With PBE0-D3(BJ)//ωB97X-D3(BJ), we obtain for the reaction Zr(GeH3)Cl3(g) + e⁻ → ZrCl3⁺(g) + GeH3(g) + 2e⁻ (remark: not checked against measurements) a reaction threshold energy from thermochemistry at 0 K of 10.13 eV.
With ωB97M-V//ωB97X-D3(BJ), we obtain for the gas-phase dissociative ionization e⁻ + Si(OH)(OEt)3 → Si(OH)(OEt)2⁺ + OEt + 2 e⁻ (remark: not checked against measurements; a structure keeps a stray imaginary mode) a reaction threshold energy from thermochemistry at 0 K of 11.28 eV.
Calculations on the gas-phase dissociative electron attachment e⁻ + SiMe2(NMe2)2 → SiMe(NMe2)2⁻ + CH3 with r²SCAN-D4//ωB97X-D3(BJ) (remark: not checked against measurements) yield a reaction threshold energy from thermochemistry at 0 K of 2.80 eV.
Calculations on the gas-phase dissociative electron attachment e⁻ + SiH → Si⁻ + H with r²SCAN-D4//ωB97X-D3(BJ) (remark: not checked against measurements) yield a reaction threshold energy from thermochemistry at 0 K of 1.48 eV.
Calculations on the gas-phase dissociative ionization e⁻ + SiH2MeCl → SiH2Me⁺ + Cl + 2 e⁻ with CCSD(T)//ωB97X-D3(BJ) (remark: not checked against measurements) yield a reaction threshold energy from thermochemistry at 0 K of 12.13 eV.
With B2GP-PLYP-D3(BJ)//ωB97X-D3(BJ), we obtain for electron-impact ion-pair formation from gas-phase TiF(NH3) giving Ti(NH3)⁺ and F⁻ (remark: not checked against measurements; a ground state's spin is unsure) a reaction threshold energy from thermochemistry at 0 K of 7.99 eV.
Calculations on the gas-phase ion-pair formation e⁻ + WCp2H → WCpH⁺ + Cp⁻ + e⁻ with ωB97M-V//ωB97X-D3(BJ) (remark: not checked against measurements) yield a reaction threshold energy from thermochemistry at 0 K of 9.94 eV.
Calculations on the gas-phase electron-impact dissociative ionization e + As2H4 → AsH2AsH⁺ + H + 2e (parent molecule: diarsane) with ωB97M-V//ωB97X-D3(BJ) yield a reaction threshold energy from thermochemistry at 0 K of 11.23 eV.
With CCSD(T)//ωB97X-D3(BJ), we obtain for the reaction TeBr(NH2)(g) + e⁻ → TeBr⁺(g) + NH2(g) + 2e⁻ (remark: not checked against measurements) a reaction threshold energy from thermochemistry at 0 K of 10.97 eV.
Calculations on the gas-phase ion-pair formation e⁻ + SiF4(NMe3) → SiF4⁻ + NMe3⁺ + e⁻ with ωB97M-V//ωB97X-D3(BJ) (remark: not checked against measurements) yield a reaction threshold energy from thermochemistry at 0 K of 8.62 eV.
With B2GP-PLYP-D3(BJ)//ωB97X-D3(BJ), we obtain for the gas-phase dissociative ionization e⁻ + MoCp(NH2) → MoCp + NH2⁺ + 2 e⁻ (remark: not checked against measurements) a reaction threshold energy from thermochemistry at 0 K of 15.50 eV.
Calculations on the gas-phase ion-pair formation e⁻ + AlBr3(CO) → AlBr3⁻ + CO⁺ + e⁻ with ωB97M-V//ωB97X-D3(BJ) (remark: not checked against measurements) yield a reaction threshold energy from thermochemistry at 0 K of 13.20 eV.
With B2GP-PLYP-D3(BJ)//ωB97X-D3(BJ), we obtain for the H⁻ + BH(AsH3)⁺ (rearranged) ion-pair channel of gas-phase BH2(AsH3) under electron impact (remark: not checked against measurements; the neutral has a lower form) a reaction threshold energy from thermochemistry at 0 K of 9.94 eV.
With r²SCAN-D4//ωB97X-D3(BJ), we obtain for the gas-phase dissociative ionization e⁻ + C4F10 → n-C3F7⁺ + CF3 + 2 e⁻ (parent molecule: decafluorobutane) a reaction threshold energy from thermochemistry at 0 K of 12.70 eV.
Calculations on the gas-phase dissociative ionization e⁻ + InMe(SMe) → InMe + SMe⁺ + 2 e⁻ with ωB97M-V//ωB97X-D3(BJ) (remark: not checked against measurements) yield a reaction threshold energy from thermochemistry at 0 K of 10.74 eV.
Calculations on the gas-phase dissociative ionization e⁻ + GaCl(OiPr) → GaCl + OiPr⁺ (rearranged) + 2 e⁻ with r²SCAN-D4//ωB97X-D3(BJ) (remark: not checked against measurements) yield a reaction threshold energy from thermochemistry at 0 K of 7.30 eV.